First-principles data

According to GGA-PBEsol, Ta substituting for Sc in ScGaAl (P-6m2) (1 in 12) has a density of states within about 0.4 eV of the Fermi energy of 0.363 states/eV per atom.
At the r²SCAN level, the Zr2N2Te(11-20) surface (P63/mmc) (7.3 Å film) shows an E_surf of 1.03 J m-2.
At the r²SCAN level, Ca2PtO4 (Pbam) shows a mean atomic volume of 12.7 Å³/atom.
At the r²SCAN level, the CaAuBi2(100) surface (I4/mmm) (11.7 Å film) shows an E_surf of 0.49 J m-2.